DFT results

Q: What does r2SCAN+rVV10 give for a Si atom (bonded to 2 H and 2 Cl) of intact adsorbed SiH2Cl2 on AlN(0001), with three F for every four top Al atoms (coverage 1.00 per nm²) (remark: the slab has an unscreened polarization field; at best metastable, as a reacted form is lower; a bond of the surface opens)?
A: The length of the shortest silicon–hydrogen bond is 1.46 Å, the max. Si-H bond distance is 1.47 Å, the length of the shortest silicon–chlorine bond is 2.09 Å, the max. Si-Cl bond distance is 2.10 Å and the perpendicular height above the outermost heavy atom of the adsorbate-free substrate is 1.6 Å.